{"compound": "F-exchanged Si(100)-(2×1):Br (one Br per dimer atom) with 3.4 Br per nm² converted to F", "system": "reaction Br(surface) + HF(g) → F(surface) + HBr(g), 1.18 nm² cell", "method": "RPBE//r²SCAN+rVV10", "remark": "r2SCAN+rVV10 missed its lab check on metals", "mean reaction energy (from zero up to this coverage) [eV]": -0.33, "mean reaction energy (from 1.7 per nm² up to this coverage) [eV]": -0.29}